With HSE06 hybrid DFT, we obtain for Ni substituting for Pd in Zr2PdAu3 (P4mm) (1 in 4) a density of states within about 0.4 eV of the Fermi level of 0.273 states/eV per atom. Calculations on a neutral missing Au atom (12-fold site) in Au₆Cu (P4/mmm, No. 123) (28-atom host supercell) with DFT (PBEsol) yield a density of states within about 0.4 eV of the Fermi level of 0.267 states/eV per atom. With r2SCAN+rVV10, we obtain for a neutral Ca interstitial in Ca2CoPt3Si4 (P-4m2) (30-atom cell) a density of states within about 0.4 eV of the Fermi level of 0.391 states/eV per atom, a spin polarisation near the Fermi level of 2.15 % and a largest spin moment on one atom of 0.877 μB. With MN15-L, we obtain for a neutral Zn self-interstitial in LaZnSi (P6₃/mmc, No. 194) (24-atom host supercell) a density of states within about 0.4 eV of the Fermi level of 0.443 states/eV per atom. Calculations on Sr₂Rh₄Sn₃Sb (C222, No. 21) with r2SCAN+SOC yield a density of states within about 0.4 eV of the Fermi level of 0.532 states/eV per atom. With HSE06 hybrid DFT, we obtain for a neutral Te self-interstitial in Ag₃Te (C2/m, No. 12) (32-atom host supercell) a density of states within about 0.4 eV of the Fermi level of 0.212 states/eV per atom. With r2SCAN meta-GGA, we obtain for Ag substituting for Mg (next to 6 Mg and 8 Sc) in Mg5Sc6Al (Cmmm) (1 in 15) a density of states within about 0.4 eV of the Fermi level of 0.871 states/eV per atom. Calculations on an Ag substitutional on Fe (next to 4 Fe and 4 Ge) in D03 Fe₃Ge (x_Ag = 8.33%) with r2SCAN meta-GGA yield a density of states within about 0.4 eV of the Fermi level of 0.642 states/eV per atom, a spin polarisation near the Fermi level of -43.16 %, a net spin moment of the cell of 27.65 μB and a largest spin moment on one atom of 2.815 μB. Calculations on Sc₆C₂Bi₃ (I4/mmm, No. 139) with HSE12s yield a density of states within about 0.4 eV of the Fermi level of 0.292 states/eV per atom. With r2SCAN meta-GGA, we obtain for PdNi₃B₂ (Fmm2, No. 42) a density of states within about 0.4 eV of the Fermi level of 0.563 states/eV per atom. With HSE06 hybrid DFT, we obtain for Mg₃NiPd₂Ga₃ (P6̄2m, No. 189) (remark: doubtful) a density of states within about 0.4 eV of the Fermi level of 0.278 states/eV per atom. With HSE12s, we obtain for Ti3Nb3Ir2 (Pmm2) a density of states within about 0.4 eV of the Fermi level of 0.688 states/eV per atom. Calculations on an As substitutional on Al (next to 9 Al and 3 Mo) in MoAl₅ (R3̄c, No. 167) (1 of 40 replaced) with HISS yield a density of states within about 0.4 eV of the Fermi level of 0.221 states/eV per atom. Calculations on a Sn substitutional on Al in RuNiGaAl (Pmmm, No. 47) (1 of 8 replaced) with DFT (PBEsol) yield a density of states within about 0.4 eV of the Fermi level of 0.372 states/eV per atom. With MS-PBEl, we obtain for cubic Pt₃Al a density of states within about 0.4 eV of the Fermi level of 0.529 states/eV per atom. Calculations on an Al substitutional on Rh in Mn₃RhN (P4̄m2, No. 115) (1 of 8 replaced) with DFT (PBEsol) yield a density of states within about 0.4 eV of the Fermi level of 0.790 states/eV per atom, a spin polarisation near the Fermi level of -2.79 %, a net spin moment of the cell of 0.609 μB and a largest spin moment on one atom of 2.288 μB. With PBEsol+U, we obtain for a Fe substitutional on Pb (site 2 of 2) in PtNiPb₂O₆ (R3, No. 146) (1 of 6 replaced) (remark: not the ground state) a density of states within about 0.4 eV of the Fermi level of 0.229 states/eV per atom, a spin polarisation near the Fermi level of -6.90 %, a net spin moment of the cell of 10.42 μB and a largest spin moment on one atom of 4.288 μB. With HSE06 hybrid DFT, we obtain for an In substitutional on Pd in TiPt₉Pd₂ (P4/mmm, No. 123) (1 of 4 replaced) a density of states within about 0.4 eV of the Fermi level of 0.741 states/eV per atom. With HSE06 hybrid DFT, we obtain for Pd₄CuNiIn₆ (I4/mmm, No. 139) a density of states within about 0.4 eV of the Fermi level of 0.229 states/eV per atom, a highest zone-centre vibration of the computed cell of 168.9 cm⁻¹ and an energy of mixing from Pd2CuIn3 and Pd2NiIn3 in the P4/mmm structure of -0.345 meV/atom. With vdW-DF-cx, we obtain for a W substitutional on Pt (next to 3 Pt and 3 Te) in Pt₂Te₃ (C2/m, No. 12) (1 of 12 replaced) a density of states within about 0.4 eV of the Fermi level of 0.364 states/eV per atom. With DFT-LDA, we obtain for Nb₂Mo₂Co₃ (P3m1, No. 156) (remark: doubtful) a density of states within about 0.4 eV of the Fermi level of 1.041 states/eV per atom. With optPBE-vdW, we obtain for a neutral missing Hf atom in a sheet of HfVS₂Se₂ (36-atom host supercell) a density of states within about 0.4 eV of the Fermi level of 0.419 states/eV per atom, a spin polarisation near the Fermi level of 34.81 %, a net spin moment of the cell of 3.175 μB and a largest spin moment on one atom of 0.744 μB. With optB88-vdW, we obtain for Pd₆BBi₂ (Fm3̄m, No. 225) a density of states within about 0.4 eV of the Fermi level of 0.589 states/eV per atom. With AM05, we obtain for a neutral In-on-Sb antisite in In3SbSe2 (I4/mmm) (30-atom cell) a density of states within about 0.4 eV of the Fermi level of 0.328 states/eV per atom. With OFR2, we obtain for CdPtSi (Pnma, No. 62) a density of states within about 0.4 eV of the Fermi level of 0.314 states/eV per atom. Calculations on a neutral Ca self-interstitial in CaCuSn (Pnma, No. 62) (24-atom host supercell) with OFR2 yield a density of states within about 0.4 eV of the Fermi level of 0.443 states/eV per atom. Calculations on neutral C on the Si site (site 4 of 4) in TaSi₂C₃ (Cm, No. 8) (36-atom host supercell) with DFT (PBEsol) yield a density of states within about 0.4 eV of the Fermi level of 0.254 states/eV per atom. With BEEF-vdW, we obtain for an Au substitutional on Ni in MgTiNi₄ (F4̄3m, No. 216) (1 of 16 replaced) a density of states within about 0.4 eV of the Fermi level of 0.928 states/eV per atom. With BEEF-vdW, we obtain for Rh₃CuGa₄ (P4/mmm, No. 123) a density of states within about 0.4 eV of the Fermi level of 0.353 states/eV per atom. With r2SCAN meta-GGA, we obtain for a neutral Ti vacancy in TiWRu3Co3 (P4mm) (32-atom cell) a density of states within about 0.4 eV of the Fermi level of 1.125 states/eV per atom. Calculations on BaRhPt₂Ga₄ (R3̄m, No. 166) with r2SCAN+SOC yield a density of states within about 0.4 eV of the Fermi level of 0.391 states/eV per atom. Calculations on Co substituting for Si in ZrNi2Si2 (I4/mmm) (1 in 10) with BEEF-vdW yield a density of states within about 0.4 eV of the Fermi level of 0.688 states/eV per atom.